DFT (r2SCAN) run on cubic Sc2O3 in Ia-3, interstitial Ni (remark: a lower state may be missing) finished: on-site magnetic moment of Ni in the +2 charge state, integrated over the PAW sphere = 1.51 μB, on-site magnetic moment of Ni in the +1 charge state, integrated over the PAW sphere = 0.89 μB